Computed values

At the PET-MAD-S 1.6+D3(BJ) (machine-learned potential) level, ordered In0.4Ga0.6N (#5) shows a min. optical phonon freq. at Γ (imag. as negative) of 140.1 cm⁻¹.